cubic SiBr4 (I-43m) by HSE06+BSE -> binding energy E_bind of the lowest momentum-direct exciton 2.288 eV, lowest dipole-allowed exciton energy 4.210 eV, n at 589 nm including e–h interaction 1.748
monoclinic BaTaNbO6 (Cm) by HSE06+BSE -> binding energy E_bind of the lowest momentum-direct exciton 1.132 eV, lowest dipole-allowed exciton energy 4.409 eV, n at 589 nm including e–h interaction 2.073